We ran transition-state theory on rev-vdW-DF2//r2SCAN+rVV10 on HfCl4 adsorbed on a full inhibitor layer of butylphosphonic acid (bound by BuPO3H2 → PC4H10O3* + ½ H2; 5.4 per nm²), less one molecule per cell, on bare Co(0001) (1.47 nm² cell) (remark: not checked against measurements; with estimated vibrations) and found that its log10 k_des (k_des in s⁻¹) for desorption of the intact molecule at 150 °C is 12.0 and its log10 k_des (k_des in s⁻¹) for desorption of the intact molecule at 250 °C is 12.9.